At the r2SCAN level, the 24 Ga atoms in amorphous Ga-Zn oxide (Ga:Zn = 1:2) (defect-free, quenched sample 5) (remark: not checked against measurements; a learned potential made the glass) shows an average initial-state Ga 1s binding energy shift of the 18 atoms coordinated by 4 O, relative to the average over all Ga atoms of 0.00 eV and an average initial-state Ga 1s binding energy shift of the 5 atoms coordinated by 5 O, relative to the average over all Ga atoms of 0.01 eV.